DFT results

Compound, Symmetry, System, Functional, Remark, Result
WC, P-6m2, "free-standing 0.6 nm diameter [2-1-10] nanowire, 8 atoms per repeat, as W4C4, 300 K, current along the wire", DFT (r2SCAN), not checked against measurements, ballistic conductance 4.00 G₀; ballistic conductance per cross-sectional area 1.08 ×10¹⁵ S/m²; ratio to the bulk's ballistic conductance per area 4.09; ratio to the bulk's conductivity (at the same constant relaxation time) 5.27
Al(acac)I* dissociation to AlI* and acac* on Al/Co-terminated CoAl(110), -, acac: acetylacetonate, optB88-vdW//rev-vdW-DF2, the same calculation in rev-vdW-DF2 missed its lab check; a pose with a barely broken bond is lower; the saddle has no imaginary mode on a rigid slab; DFT didn't follow the whole path, activation barrier from the adsorbed reactant 1.06 eV
LaF3 (0001), -, "ligand transfer F* + HCl → Cl* + HF, which hands Cl to a top La atom (originally bonded to 9 F), lateral cell area of 1.33 nm²", r2SCAN+rVV10, this method missed its lab check on barriers, "activation barrier (from the adsorbed state) 0.14 eV; transition-state energy (relative to the separated reactants) -0.42 eV; reverse barrier (from the adsorbed products) 0.29 eV; overall barrier (largest rise from any state to a later one, desorption included) 0.55 eV"
SiO2/Si(001) stack (structure 2), -, "O atom (bonded to 2 Si at 1.62 to 1.64 Å with an angle of 139°; 3.2 Å from the defect's centre; 1.6 Å into the amorphous SiO2 from the interface) at a Si dangling bond (backed by three Si, a centre of the Pb family) (charge -1; 1.2 Å into the Si from the interface) in a stack", PBEsol ΔSCF on HSE06 geometries, atoms' shifts narrowly missed their lab check; one small model of the interface, core-level O 1s binding-energy shift (relative to the mean line inside the amorphous SiO2 without the defect) -1.32 eV; initial-state part of the O 1s shift (relative to the mean line inside the amorphous SiO2 without the defect) -0.38 eV; final-state (screening) part of the O 1s shift (relative to the mean line inside the amorphous SiO2 without the defect) -0.94 eV
gaseous SiH3(SiMe3), -, name: (trimethylsilyl)silane, ωB97M-V//ωB97X-D3(BJ), -, change in the cation's energy on relaxing from the neutral's geometry -0.90 eV
amorphous SiO2 with 4.1 OH/nm², -, "reaction OH* + imidazole → N2C3H3* + H2O, lateral cell area: 1.45 nm²", ωB97M-V//r2SCAN+rVV10, r2SCAN+rVV10 missed its lab check on barriers; one patch of a glass that a learned potential made; the adsorbed and transition states count from slightly different forms of the surface; the reference surface relaxed to a lower form; the slab has a lower form, activation barrier (from the adsorbed state) 2.17 eV
the reaction Ru(acac)2* → Ru(CH3C(O)CHC(CH2)O)(acac)* + H* on Ru(10-15), -, acac: acetylacetonate, harmonic transition-state theory on rev-vdW-DF2, this method missed its lab check on barriers, "log10 of the forward rate constant in s⁻¹ (200 °C) 10.2; log10 of the forward rate constant in s⁻¹ (300 °C) 10.5; log10 of the forward rate constant in s⁻¹ (400 °C) 10.8; log10 of the backward rate constant in s⁻¹ (300 °C, per site at unit coverages) 4.0"
non-crystalline GeS2, -, one He atom, transition-state theory on rev-vdW-DF2 on r2SCAN+rVV10 geometries, not checked against measurements; a learned potential made the glass; uncertain by an order of magnitude or more; a real film may be far more permeable; in some cells a lower path may be missing, "log10 of the permeability in mol/(m s Pa) (dilute gas, 25 °C, median over 5 cells) -17.4; log10 of the permeability in mol/(m s Pa) (dilute gas, 200 °C, median over 5 cells) -15.7; log10 of the permeability in mol/(m s Pa) (dilute gas, 400 °C, median over 5 cells) -14.9"
clean Si(001)-2×1 with a single As atom immediately beneath the site, -, "reaction BH3(g) → BH2* + H* (dissociative adsorption) at the two atoms of one dimer (bare Si and bare Si), 2.36 nm² slab cell", rev-vdW-DF2//r2SCAN+rVV10, r2SCAN+rVV10 missed its lab check on barriers, activation barrier (from the adsorbed state) 0.08 eV; transition-state energy (relative to the separated reactants) -1.68 eV; reverse barrier 0.06 eV
exchange reaction MoOCl3(g) + SiH2I2(g) → MoOCl2I(g) + SiH2ClI(g), -, -, PBE0-D3(BJ)//ωB97X-D3(BJ), not checked against measurements, reaction enthalpy at 298 K -22.4 kJ/mol
rhodium, #225, pure shear stress on the (111) plane in the [11-2] direction, DFT-PBEsol, not checked against measurements, engineering shear strain at the peak stress 15.6 %
gas-phase reaction SiCl(CH3)3 + cyclo[OSiH2OSiH2OSiH2OSiH2] → Si(CH3)3(OSiH2OSiH2OSiH2OSiH2Cl), -, second reactant: a molecular model of a siloxane ring of four Si; surface modeled: silica, r2SCAN-D4//ωB97X-D3(BJ), not checked against measurements, "activation enthalpy at 298 K (from separated reactants, singlet path) 138.8 kJ/mol"
HfCl4 adsorbed on bare NiO(100), -, "coverage 0.73 per nm², intact", r2SCAN+rVV10, not checked against measurements; no Hubbard U, adsorption energy (negative if bound) -2.96 eV
InP (F-43m) with Se on 1.56% of the P sites (3.1×10²⁰ cm⁻³), -, "periodic array of neutral dopants, at the undoped r2SCAN+rVV10 lattice, no spin-orbit coupling", TASK on r2SCAN geometries, not checked against measurements, "band velocity relative to the undoped band's (corrected for the array's band folding, at the Fermi surface) 0.99; spectral weight kept by the unfolded band (at the Fermi surface) 97 %; share of the band on Se (at the Fermi surface) 2.4 %; share of the band on the replaced atom before doping (at the Fermi surface) 0.7 %"
the gas-phase dissociation AlCl3(py) → AlCl2(py) + Cl, -, py: pyridine, ωB97M-V//ωB97X-D3(BJ), not checked against measurements, bond dissociation energy at 0 K 5.47 eV
F atom adsorbed on the N/Ti-terminated (100) surface of TiN, -, -, rev-vdW-DF2, -, zero-point energy change on adsorption 0.05 eV; net Bader charge on the adsorbate -0.68 e; work function change on adsorption (one adsorbate per 1.07 nm²) 0.57 eV; highest harmonic wavenumber of the adsorbate 512 cm-1
gas-phase ion-pair formation e⁻ + InMe(NMe2)2 → InMe(NMe2)⁺ + NMe2⁻ + e⁻, -, -, r2SCAN-D4//ωB97X-D3(BJ), not checked against measurements, thermochemical threshold energy at 0 K 7.95 eV
second transition state in the aqueous oxidation of the Si-H bond of Si(AsH2)(SiH3)(OH)-H (a cluster model of silicon with arsenic) by H2O2, -, "3 further explicit waters, etchant at 1 mol/L, multistep oxidation; at this point: H-O forms, Si-H breaks, O-O breaks and H transfer", ωB97M-V/SMD//B3LYP-D4, -, Si-H Wiberg bond order (bond to the leaving group) 0.58; intrinsic atomic orbital charge on the central Si 0.95 e; intrinsic atomic orbital charge on the leaving H -0.19 e
Ni4Au2Si7, C2/m, "r2SCAN structure, axes b < c < a", HSE06 + Boltzmann transport with a constant mean free path, not checked against measurements, "transverse orbital magnetoresistance Δρ/ρ (averaged over three axes, with field times mean free path at 100 T nm) 1.7 %; transverse orbital magnetoresistance Δρ/ρ (averaged over three axes, with field times mean free path at 1000 T nm) 41 %; longitudinal orbital magnetoresistance Δρ/ρ (averaged over three axes, with field times mean free path at 100 T nm) 0.90 %; longitudinal orbital magnetoresistance Δρ/ρ (averaged over three axes, with field times mean free path at 1000 T nm) 19 %"
"Sc-V co-doped m-ZrO2 (P21/c), 9.38 cat% Sc and 9.38 cat% V", -, "σ = 0, single SQS configuration, Zr26Sc3V3O64", DFT (r2SCAN), not checked against measurements, mean optical permittivity 5.08
unsupported (001) nanosheet comprising 6 cationic layers of t-ZrO2 (P42/nmc), -, "indexed with a = 3.6 Å, b = 3.6 Å, c = 5.2 Å, coverage of 2 HCl per 26 Å² on each surface", PBEsol on r2SCAN+rVV10 geometries, not checked against measurements; sensitive to the arrangement of H, magnitude of the difference between its faces' vacuum levels 0.00 eV
nickel monosilicide, #62, "suspended (100)-oriented film, 3.07 nm in thickness,, 48 atomic layers thick, Si surface and Ni subsurface layers 0.87 Å apart on each side before relaxation, [010] transport at 300 K, resolved by projection onto atom-centered spheres", DFT (r2SCAN), -, "share of the ballistic conductance (layer 19 from the top, Ni) 2.8 %; share of the ballistic conductance (layer 20 from the top, Si) 0.7 %; share of the ballistic conductance (layer 21 from the top, Si) 0.7 %; share of the ballistic conductance (layer 22 from the top, Ni) 2.7 %; share of the ballistic conductance (layer 23 from the top, Ni) 2.7 %; share of the ballistic conductance (layer 24 from the top, Si) 0.7 %"
monoclinic HfO2(010) between Mo(110) electrodes, -, O atom (bonded to 3 Hf at 2.06 to 2.10 Å; 3.5 Å into the monoclinic HfO2(010) from the electrode's outer plane) in a stack, DFT (r2SCAN), one small model of the interface, Bader charge of O (ground state) -1.34 e; gain of electrons on the atom with a core hole (in the bands within about 1 eV of the Fermi level) 0.00
rutile-structured TiO2 with 2 scandium substituted for titanium and 1 missing oxygen atom per 8 formula units, -, "fully strained (110) epilayer on SnO2, lowest-energy configuration sampled, SG Cm, axes as in ideal rutile, a ≤ b", r2SCAN+rVV10, "not checked against measurements; for one orientation of the dopants; the cell is polar, so this may be a frozen ferroelectric's response; undoped rutile TiO2 comes out much too soft; includes local shifts around the defects", ionic polarization from formal charges 3.0 μC/cm²